Computed values

According to r2SCAN on HSE06 geometries, a vacancy of Ge next to a vacancy of O in alpha-quartz GeO2 in P3121 (charge +1, spin 1/2, about C1 symmetry, nucleus: Ge with 4 O at 1.74 to 1.75 Å, 4.42 Å from the atom with the most spin) has a quadrupole coupling eQVzz/h of ⁷³Ge of 6.22 MHz and a net spin on the atom (in its Voronoi cell) of -0.001 electrons.